DFT results

compound & symmetry & theory & average nearest-neighbor distance around Os (CN = 12) [angstrom] & average nearest-neighbor distance around Ru (CN = 12) [angstrom] \\
\hline
OsRu$_2$Pd$_4$ & C2/m & r²SCAN & 2.697 & 2.710 \\